Computed values

| Compound | Symmetry | Functional | E_f [eV atom⁻¹] |
|---|---|---|---|
| ordered K0.5Li0.5BeAs | P6_3/mmc | DFT-r2SCAN | -0.54 |
| Pd4SbTe7 | P3m1 | DFT-r2SCAN | -0.34 |
| N2OS3 | Cc | r2SCAN+D4 | 0.13 |
| Co2LiSn | Fm-3m | DFT-r2SCAN | 0.20 |